First-principles data

Within DFT-r2SCAN, a neutral Ge-on-Sc antisite (Ge_Sc) (site 3 of 3) in Sc₅GeSe₅ (P-1) (33-atom simulation cell, with respect to the elemental phases) is found to have a formation energy E_f of 4.04 eV.
Within BEEF-vdW, a (10-10)-oriented Sr₂Zn₆Ga₃ surface (P-62m) (13.3 Å thick layer) (remark: doubtful: it includes the strain energy of another functional's geometry) is found to have a surface energy per unit area of 0.71 J m⁻².
Within DFT-HSE06, Pb₇SnS₈ (P4/mmm) is found to have a computed largest spacing between adjacent energy levels near the Fermi level of 0.327 eV and a computed electronic gap between occupied and empty levels of 0.327 eV.
Within DFT-PBEsol, P substituting for Se (site 5 of 5) in SnGe5SSe5 (Pm) (1 in 10) is found to have a ΔE_sub of 0.72 eV.